Computed values

Q: What does LAK give for an O vacancy in a stack of monoclinic HfO2(010) between TiN(001) electrodes with 7.5 more O per nm² (4.5 Å from the electrode's outer plane at interface 2, in the monoclinic HfO2, at a site bonded to 4 Hf, 9.4×10¹³ per cm²) (remark: one site in one model; includes a wider rearrangement of the stack; only its sign was checked against measurements)?
A: The Δφbn (positive if EWF rises) is -0.62 eV.

Q: What does LAK give for interstitial Cl in a stack of amorphous HfO2 and amorphous SiO2 between TiN(001) electrodes with 1.7 more O per nm² (2.3 Å from the electrode's outer plane at interface 1 (with the amorphous HfO2), 8.6×10¹³ per cm²) (remark: one site in one model; the defect moves or rebonds away from this site; includes a wider rearrangement of the stack; only its sign was checked against measurements)?
A: The Δφbn (positive if EWF rises) is 0.49 eV.

Q: What does PBEsol give for Y on Al's site in a stack of amorphous Al2O3 between Ru(0001) electrodes (2.4 Å from the electrode's outer plane at interface 1, at a site bonded to 3 O + 2 Ru, 10.5×10¹³ per cm²) (remark: one site in one model; only its sign was checked against measurements)?
A: The Δφbn (positive if EWF rises) is -0.02 eV.

Task: estimate the LAK result for interstitial H in a stack of amorphous HfO2 between Ru(0001) electrodes (4.2 Å from the electrode's outer plane at interface 1, in the amorphous HfO2, 10.5×10¹³ per cm²) (remark: one site in one model; only its sign was checked against measurements).
Answer: Δφbn (positive if EWF rises) -0.33 eV